First-principles data

## LuZrCo<sub>4</sub> (F-43m)
r2SCAN, at 300 K with vibrations results
mean atomic volume at T = 300 K (r²SCAN, lattice vibrations included): 13.72 Å³/atom

## Re<sub>2</sub>Al<sub>3</sub>Si (P4mm)
r2SCAN, at 300 K with vibrations results
mean atomic volume at T = 300 K (r²SCAN, lattice vibrations included): 14.01 Å³/atom

## ZnCo<sub>2</sub>O<sub>4</sub> (Fd-3m)
r2SCAN, at 300 K with vibrations results
mean atomic volume at T = 300 K (r²SCAN, lattice vibrations included): 9.44 Å³/atom

## Li<sub>3</sub>Ag<sub>2</sub>F<sub>4</sub> (P-3m1)
r2SCAN, at 300 K with vibrations results
mean atomic volume at T = 300 K (r²SCAN, lattice vibrations included): 10.61 Å³/atom

## Y<sub>3</sub>RuO<sub>6</sub> (R-3)
r2SCAN, at 300 K with vibrations results
mean atomic volume at T = 300 K (r²SCAN, lattice vibrations included): 13.17 Å³/atom

## AgSc<sub>2</sub>AsTe<sub>2</sub> (R-3m)
r2SCAN+rVV10, at 300 K with vibrations results
mean atomic volume at T = 300 K (r²SCAN, lattice vibrations included): 24.25 Å³/atom

## V6SiC3 (P21/m)
r2SCAN, at 300 K with vibrations results
mean atomic volume at T = 300 K (r²SCAN, lattice vibrations included): 10.91 Å³/atom

## Nb<sub>4</sub>NiGe (I422)
r2SCAN, at 300 K with vibrations results
mean atomic volume at T = 300 K (r²SCAN, lattice vibrations included): 16.41 Å³/atom